DFT results

Within r2SCAN, a neutral vacancy on the cobalt sublattice (site 2 of 3) in La2Co3RuGe4 (space group P-4m2) (30-atom cell, from the pure elements) is found to have a defect formation enthalpy ΔH_f of 0.71 eV.

Within HSE06, a neutral vacancy on the zinc sublattice (site 4 of 8) in ordered ZnSe0.5Te0.5 (space group P3m1) (48-atom cell, from the pure elements) (remark: doubtful: it includes the strain energy of another functional's geometry) is found to have a defect formation enthalpy ΔH_f of 4.20 eV.

A neutral hydrogen interstitial defect in La8As3PS4 (space group R-3m) (32-atom cell, from the pure elements) was studied in PET-OMat-S (machine-learned potential), where its defect formation enthalpy ΔH_f equals 0.14 eV.

Within rev-vdW-DF2, a neutral vacancy on the hafnium sublattice in HfPdGe (space group P63mc) (36-atom cell, from the pure elements) (remark: doubtful: it includes the strain energy of another functional's geometry) is found to have a defect formation enthalpy ΔH_f of 2.81 eV.

Within rVV10, neutral sulfur on the selenium site (site 1 of 5) in ordered In0.5Ga0.5S0.375Se0.625 (space group P3m1) (48-atom cell, from the pure elements) is found to have a defect formation enthalpy ΔH_f of -0.38 eV.

A neutral O interstitial in Ag3PSe4 (space group P-43n) (32-atom cell, from the pure elements) was studied in HSE06 (remark: doubtful: it includes the strain energy of another functional's geometry), where its defect formation enthalpy ΔH_f equals 2.43 eV.

A neutral C vacancy (site 3 of 5) in Zr2Ta2WC5 (space group Cm) (30-atom cell, from the pure elements) was studied in r²SCAN+rVV10, where its defect formation enthalpy ΔH_f equals 1.14 eV.

Within MS-B86bl, a neutral nitrogen interstitial defect in MoIr6Rh (space group P-6m2) (24-atom cell, from the pure elements) (remark: doubtful: it includes the strain energy of another functional's geometry) is found to have a defect formation enthalpy ΔH_f of 3.11 eV.

Within MACE-MPA-0 (machine-learned potential), a neutral vacancy on the bromine sublattice (site 4 of 6) in CsLi2YBr6 (space group P1) (30-atom cell, from the pure elements) is found to have a defect formation enthalpy ΔH_f of 2.97 eV.

A neutral vacancy on the nitrogen sublattice (site 6 of 7) in InGa7N7As (space group Pm) (32-atom cell, from the pure elements) was studied in SevenNet-0 (machine-learned potential) (remark: doubtful: it relaxed to a cell whose proportions differ from the given one's by over 8%), where its defect formation enthalpy ΔH_f equals 0.67 eV.

Within r2SCAN, a neutral vacancy on the ytterbium sublattice in Yb2Pd2In (space group P4/mbm) (40-atom cell, from the pure elements) (remark: doubtful) is found to have a defect formation enthalpy ΔH_f of 3.05 eV.

A neutral vacancy on the scandium sublattice in ScZrZn2 (space group Fm-3m) (32-atom cell, from the pure elements) was studied in HSE06 (remark: doubtful: it includes the strain energy of another functional's geometry), where its defect formation enthalpy ΔH_f equals 2.57 eV.